PBEsol+D3(BJ) gives the (010) surface plane of GaIn3N4 [Cm, monoclinic] (3.4 Å thick) (remark: doubtful: it includes the strain energy of another functional's geometry) a surface energy of 1.54 J/m².